Calculated properties

Crystal	Symmetry	Functional	Result
Fe2Pd4Pt	Immm	r2SCAN	DOS at EF 0.63 per eV per atom
NaCaTlPb	F-43m	r2SCAN	Ca 3d partial density of states at the Fermi level per eV per Ca atom 0.006; Tl 6s partial density of states at the Fermi level per eV per Tl atom 0.007; Tl 6p partial density of states at the Fermi level per eV per Tl atom 0.009; Pb 6s partial density of states at the Fermi level per eV per Pb atom 0.002; Pb 6p partial density of states at the Fermi level per eV per Pb atom 0.034
C16H9N3O2	Cc	r²SCAN+rVV10 shifted to the HSE06 gap	refractive index n (λ → ∞) 1.92; electronic part of the relative permittivity (εel) 3.67; index of refraction n for 589 nm light 2.02; zero-frequency electronic birefringence Δn(0) 0.507; birefringence at 589 nm 0.613; νd 9.9
BaMgAu5Si2	P4/mmm	r2SCAN	L* 81; a* (CIELAB colour) 3; color parameter b* 3; C* value in CIELAB color space 4